Calculated properties

crystal, space group, theory, remark, harmonic average of the effective mass of holes over crystal directions [m0]
InAlTe2, C2/m, DFT-r2SCAN, -, 0.799
AlCuSSe, Cc, mTASK, -, 0.804
TlCsGeCl5Br, Imm2, DFT (LDA), doubtful, 1.306
MgAgAsO4, Cmcm, DFT-r2SCAN, doubtful, 2.345